DFT results

a-SiO₂ slab with 4.1 surface OH per nm², reaction Ru(C6H6)(chd) → Ru(C6H6)* + chd (Ru(C6H6)(chd) = (benzene)(1,3-cyclohexadiene)ruthenium) at a full inhibitor layer of acetic acid (bound by AcOH + OH* → C2H3O2* + H2O; 3.4 per nm²), simulation cell cross-section 1.45 nm²; HSE06-D3(BJ)//r2SCAN+rVV10 (remark: not checked against measurements; from a constrained structure, not a true saddle; one patch of a glass that a learned potential made; the constraint may raise the top; the products lie above the transition state; the slab has a lower form); ETS relative to the separated reactants 2.50 eV; inhibitor-induced shift in transition-state energy (inhibited minus uninhibited surface, each at its best site) 1.78 eV
bare (110) face of tungsten, reaction HfCl4 → HfCl3* + Cl* at a full inhibitor layer of benzaldehyde (bound by benzaldehyde → C7H5O* + ½ H2; 2.0 per nm²), less one molecule per cell,, simulation cell cross-section 1.48 nm²; optB88-vdW//r2SCAN+rVV10 (remark: not checked against measurements); ETS relative to the separated reactants -2.52 eV; activation barrier from the adsorbed state 0.11 eV; inhibitor-induced shift in transition-state energy (inhibited minus uninhibited surface, each at its best site) -0.08 eV; E(adsorbed products) − E(separated reactants) -2.59 eV
a-Al₂O₃ slab with 7.2 surface OH per nm², reaction [C4H9O3P]H* + Ru(EtCp)2 → [C4H9O3P]Ru(EtCp)* + EtCpH (Ru(EtCp)2 = bis(ethylcyclopentadienyl)ruthenium) at a full inhibitor layer of butylphosphonic acid (bound by BuPO3H2 + OH* → PC4H10O3* + H2O; 5.4 per nm²), less one molecule per cell,, simulation cell cross-section 1.11 nm²; r2SCAN+rVV10 (remark: not checked against measurements; one patch of a glass that a learned potential made; the reference layer relaxed to a lower form; the slab has a lower form); ETS relative to the separated reactants 1.53 eV; activation barrier from the adsorbed state 2.38 eV; E(adsorbed products) − E(separated reactants) 0.75 eV; reaction energy between isolated reactants and isolated products 1.41 eV
bare (0001) face of ruthenium, reaction Ru(acac)2(CO)2 → Ru(acac)2(CO)* + CO* (Ru(acac)2(CO)2 = bis(acetylacetonato)dicarbonylruthenium) at a full inhibitor layer of aniline (bound by aniline → C6H6N* + ½ H2; 1.9 per nm²), simulation cell cross-section 1.57 nm²; optB88-vdW//r2SCAN+rVV10 (remark: not checked against measurements); ETS relative to the separated reactants -1.86 eV; activation barrier from the adsorbed state 0.19 eV; inhibitor-induced shift in transition-state energy (inhibited minus uninhibited surface, each at its best site) 1.01 eV; E(adsorbed products) − E(separated reactants) -2.10 eV